r2SCAN+rVV10 run on lone Ti atom on a substrate-free h-BN monolayer having a divacancy, relaxed adsorbed position, 70 atoms per periodic cell of the sheet finished: highest filled level relative to the vacuum (on the atom's side) = -3.78 eV, lowest empty level relative to the vacuum (on the atom's side) = -2.61 eV
r2SCAN+rVV10 run on one Ir atom on free-standing monolayer 1H-MoSe2 with one Mo vacancy, where it lands, in a periodic sheet of 80 atoms finished: highest filled level relative to the vacuum (on the atom's side) = -5.04 eV, lowest empty level relative to the vacuum (on the atom's side) = -4.64 eV
HSE06+rVV10 on r2SCAN+rVV10 geometries run on one Bi atom on free-standing monolayer h-BN with a six-atom hole (one ring), relaxed adsorbed position, 66 atoms per periodic cell of the sheet finished: highest filled level relative to the vacuum (on the atom's side) = -5.32 eV, lowest empty level relative to the vacuum (on the atom's side) = -3.44 eV
HSE06+rVV10 on r2SCAN+rVV10 geometries run on isolated Fe atom on free-standing monolayer h-BN with a 55-77 Stone-Wales defect, deposited from above, final relaxed position, 72 atoms in the periodic sheet (remark: the atom heals the defect) finished: highest filled level relative to the vacuum (on the atom's side) = -4.56 eV, lowest empty level relative to the vacuum (on the atom's side) = -2.65 eV
HSE06+rVV10 on r2SCAN+rVV10 geometries run on one Ir atom on free-standing monolayer 1H-WSe2 with a vacancy of one W and all its six Se neighbours, where it lands, in a periodic sheet of 74 atoms finished: highest filled level relative to the vacuum (on the atom's side) = -5.54 eV, lowest empty level relative to the vacuum (on the atom's side) = -4.85 eV
r2SCAN+rVV10 run on one Cr atom on free-standing monolayer 1H-WS2 with two neighbouring empty S columns, where it lands, in a periodic sheet of 77 atoms finished: highest filled level relative to the vacuum (on the atom's side) = -5.45 eV, lowest empty level relative to the vacuum (on the atom's side) = -4.61 eV
HSE06+rVV10 on r2SCAN+rVV10 geometries run on single Cu atom on freestanding 1T-HfSe2 monolayer with two Se vacancies at nearest sites on opposite faces, relaxed adsorbed position, 46 atoms per periodic cell of the sheet finished: highest filled level relative to the vacuum (on the atom's side) = -4.92 eV, lowest empty level relative to the vacuum (on the atom's side) = -4.67 eV
r2SCAN+rVV10 run on one Co atom on free-standing monolayer GaS with one S vacancy in the upper face, where it lands from above, in a periodic sheet of 63 atoms finished: highest filled level relative to the vacuum (on the atom's side) = -5.67 eV, lowest empty level relative to the vacuum (on the atom's side) = -4.15 eV
HSE06+rVV10 on r2SCAN+rVV10 geometries run on one Ir atom on free-standing monolayer 1H-MoS2 with two S vacancies, one in each face and as close as they can be, at 4% biaxial tension, where it lands, in a periodic sheet of 79 atoms finished: highest filled level relative to the vacuum (on the atom's side) = -6.19 eV, lowest empty level relative to the vacuum (on the atom's side) = -5.22 eV
HSE06+rVV10 on r2SCAN+rVV10 geometries run on one In atom on a free-standing 1H-MoSe2 sheet missing one complete MoSe_6 trigonal prism, relaxed adsorbed position, 74 atoms per periodic cell of the sheet finished: highest filled level relative to the vacuum (on the atom's side) = -5.69 eV, lowest empty level relative to the vacuum (on the atom's side) = -5.00 eV
HSE06+rVV10 on r2SCAN+rVV10 geometries run on Ga adatom on free-standing 1H-MoS2 monolayer with a MoS_3 vacancy cut from the upper face, one Mo removed with three of its S neighbours, deposited from above, final relaxed position, 77 atoms in the periodic sheet finished: highest filled level relative to the vacuum (on the atom's side) = -5.77 eV, lowest empty level relative to the vacuum (on the atom's side) = -4.76 eV
HSE06+rVV10 on r2SCAN+rVV10 geometries run on single Ru atom on a freestanding h-BN monolayer with a tetravacancy made by removing one boron atom and its three nearest neighbours, relaxed adsorbed position, 68 atoms per periodic cell of the sheet finished: highest filled level relative to the vacuum (on the atom's side) = -5.04 eV, lowest empty level relative to the vacuum (on the atom's side) = -2.49 eV
r2SCAN+rVV10 run on one Ta atom on free-standing pristine monolayer 1H-MoTe2, where it lands, in a periodic sheet of 63 atoms finished: highest filled level relative to the vacuum (on the atom's side) = -4.42 eV, lowest empty level relative to the vacuum (on the atom's side) = -3.81 eV
HSE06+rVV10 on r2SCAN+rVV10 geometries run on one K atom on free-standing monolayer 1H-WS2 with O in place of one S of the upper face, where it lands from above, in a periodic sheet of 81 atoms (remark: the spin state depends on the k-mesh) finished: highest filled level relative to the vacuum (on the atom's side) = -3.32 eV, lowest empty level relative to the vacuum (on the atom's side) = -3.08 eV
r2SCAN+rVV10 run on one Mo atom on free-standing monolayer GaSe with one Se vacancy in the upper face, where it lands from above, in a periodic sheet of 63 atoms finished: highest filled level relative to the vacuum (on the atom's side) = -5.46 eV, lowest empty level relative to the vacuum (on the atom's side) = -4.64 eV
r2SCAN+rVV10 run on Zn/1T-HfS2 monolayer with one upper-face S monovacancy (one Zn atom, no substrate), deposited from above, final relaxed position, 47 atoms in the periodic sheet finished: highest filled level relative to the vacuum (on the atom's side) = -4.89 eV, lowest empty level relative to the vacuum (on the atom's side) = -4.79 eV
HSE06+rVV10 on r2SCAN+rVV10 geometries run on free-standing monolayer 1H-MoS2 with Re in place of one Mo, in a periodic sheet of 81 atoms (remark: the spin state depends on the k-mesh) finished: highest filled level relative to the vacuum = -4.72 eV, lowest empty level relative to the vacuum = -4.29 eV
r2SCAN+rVV10 run on one V atom on free-standing pristine monolayer 1H-MoTe2, where it lands, in a periodic sheet of 63 atoms finished: highest filled level relative to the vacuum (on the atom's side) = -4.05 eV, lowest empty level relative to the vacuum (on the atom's side) = -3.62 eV
HSE06+rVV10 on r2SCAN+rVV10 geometries run on one Al atom on free-standing pristine monolayer GaS, where it lands, in a periodic sheet of 64 atoms finished: highest filled level relative to the vacuum (on the atom's side) = -4.17 eV, lowest empty level relative to the vacuum (on the atom's side) = -3.55 eV
r2SCAN+rVV10 run on single W atom on free-standing monolayer 1H-MoTe2 with one Te of the top layer substituted by O, deposited from above, final relaxed position, 63 atoms in the periodic sheet finished: highest filled level relative to the vacuum (on the atom's side) = -4.80 eV, lowest empty level relative to the vacuum (on the atom's side) = -4.15 eV
HSE06+rVV10 on r2SCAN+rVV10 geometries run on one Ca atom on a free-standing 1H-MoS2 sheet missing one complete MoS_6 trigonal prism, relaxed adsorbed position, 74 atoms per periodic cell of the sheet finished: highest filled level relative to the vacuum (on the atom's side) = -5.90 eV, lowest empty level relative to the vacuum (on the atom's side) = -5.02 eV
HSE06+rVV10 on r2SCAN+rVV10 geometries run on single Mo adatom on a free-standing pristine 1H-MoTe2 monolayer, relaxed adsorbed position, 63 atoms per periodic cell of the sheet finished: highest filled level relative to the vacuum (on the atom's side) = -4.20 eV, lowest empty level relative to the vacuum (on the atom's side) = -3.64 eV
HSE06+rVV10 on r2SCAN+rVV10 geometries run on one Ru adatom on free-standing monolayer 1H-MoS2 with a 21.8° pentagon/heptagon tilt grain boundary (Mo-Mo bonded), relaxed adsorbed position, 120 atoms per periodic cell of the sheet (remark: the cell has a second, opposite boundary) finished: highest filled level relative to the vacuum (on the atom's side) = -5.78 eV, lowest empty level relative to the vacuum (on the atom's side) = -5.08 eV
r2SCAN+rVV10 run on one Mn atom on free-standing monolayer 1H-WS2 with O in place of one S of the upper face, where it lands from above, in a periodic sheet of 81 atoms finished: highest filled level relative to the vacuum (on the atom's side) = -4.07 eV, lowest empty level relative to the vacuum (on the atom's side) = -3.93 eV